DFT results

The (100) surface of Cs2CdGeTe4 [I-42m] (4.5 Å film) was studied in hybrid DFT (HSE06), where its surface energy equals 0.16 J/m2.
Within PET-OMat-S (machine-learned potential), orthorhombic Ca2MgPt2(100) [Immm] (film thickness 8.6 Å) is found to have a surface energy of 0.87 J/m2.
The (010) surface of SrMg2O3 [Immm] (4.1 Å film) was studied in DFT (PBEsol), where its surface energy equals 0.94 J/m2.
monoclinic Ni3Si4(001) [C2/m] (film thickness 4.5 Å) was studied in DFT-LDA (remark: doubtful: it includes the strain energy of another functional's geometry), where its surface energy equals 1.85 J/m2.
tetragonal AuAg8(100) [I4/mmm] (film thickness 17.2 Å) was studied in DFT (PBEsol), where its surface energy equals 1.22 J/m2.
The (11-20) facet of trigonal nickel monoaluminide (NiAl) [P3m1] (film thickness 6.8 Å) was studied in DFT-LDA (remark: doubtful: it includes the strain energy of another functional's geometry), where its surface energy equals 1.66 J/m2.
monoclinic TlCu3Se2(100) [C2/m] (film thickness 13.8 Å) was studied in MACE-MPA-0 (machine-learned potential), where its surface energy equals 0.32 J/m2.
Within DFT (r2SCAN), monoclinic TaNb2W8(110) [C2/m] (film thickness 9.3 Å) is found to have a surface energy of 3.90 J/m2.
The (11-20) surface of SnGe4Se2Te3 [R3m] (4.1 Å film) was studied in hybrid DFT (HSE06), where its surface energy equals 0.15 J/m2.
The (100) facet of tetragonal lanthanum vanadate (LaVO4) [P4/nbm] (film thickness 8.6 Å) was studied in DFT (PBEsol), where its surface energy equals 0.47 J/m2.
Within r2SCAN+D3(BJ)-ATM, the (010) surface of Li3TaO4 [C2/m] (7.6 Å film) is found to have a surface energy of 1.87 J/m2.
Within mBEEF, the (11-20) surface of KRhSe2 [R3m] (3.8 Å film) (remark: doubtful: it includes the strain energy of another functional's geometry) is found to have a surface energy of 0.50 J/m2.